Calculations on Rb2Ba(O2)2 (I-42d) with DD-r2SCANH with spin-orbit coupling yield a DD-r2SCANH minimum direct gap minus fundamental gap of 0.14 eV.

With DD-r2SCANH with spin-orbit coupling, we obtain for FrTaCl₆ (#186) a DD-r2SCANH minimum direct gap minus fundamental gap of 0.00 eV.